DFT results

GGA-PBEsol predicts that tetragonal La3Ni2Au (P4/mmm) (on the lattice of Y3Ni2Au) (remark: without LO-TO splitting) has a top optical phonon of 142 cm-1.
GGA-PBEsol predicts that In2AlGaSbAs3 (Cm) has a bulk modulus of 57 GPa.